Calculations on SiH* → H* + Si* on Ni-terminated δ-Ni2Si(100) (b < a < c setting) with r²SCAN+rVV10//rev-vdW-DF2 (remark: not checked against measurements; the surface itself rearranges) yield a reaction energy for separately adsorbed reactants and products of 0.17 eV.